Computed values

| Formula | System | Theory | Remark | Result |
|---|---|---|---|---|
| CH3 adsorbed on Mo(110) | - | optB88-vdW//rev-vdW-DF2 | the same calculation in rev-vdW-DF2 missed its lab check | binding energy to the surface (negative if bound) -2.58 eV; formation energy (reference species: CH4(g), H2(g)) -0.16 eV |
| Hf(NEtMe)4 adsorbed on dried amorphous SiO2, with strained, exposed Si and 1.4 free OH per nm² | coverage 0.69 per nm², intact | ωB97M-V//r2SCAN+rVV10 | the same calculation in r2SCAN+rVV10 missed its lab check; one small patch, and a learned potential made the glass; the surface is metastable, as it has a lower form; at best metastable, as a reacted form is lower in r2SCAN+rVV10 | ΔE_ads (negative means binding) -2.16 eV |
| N2 adsorbed on hydroxylated α-Al2O3(0001) with 15.3 × 10¹⁴ bridging OH per cm² | coverage 0.73 × 10¹⁴ cm⁻², molecular state | HSE06-D3//r2SCAN+rVV10 | not checked against measurements | ΔE_ads (negative means binding) -0.16 eV |
| atomic N on mono-Cl-terminated Si(111) | surface coverage 0.87 /nm² | r2SCAN+rVV10 | not checked against measurements; a bond of the surface opens | ΔE_ads (negative means binding) -3.96 eV; adsorption energy relative to ½ N2 0.83 eV |
| ZrCl4 on an otherwise clean Ru(0001) surface | coverage 0.99 × 10¹⁴ cm⁻², molecular state | rev-vdW-DF2 | the same calculation in r2SCAN+rVV10 missed its lab check | ΔE_ads (negative means binding) -2.75 eV |
| N2 adsorbate on non-crystalline HfO2 with an areal density of 6.7 OH groups per nm² | coverage 0.84 × 10¹⁴ cm⁻², molecular state | HSE06-D3//r2SCAN+rVV10 | not checked against measurements; one small patch, and a learned potential made the glass | ΔE_ads (negative means binding) -0.30 eV |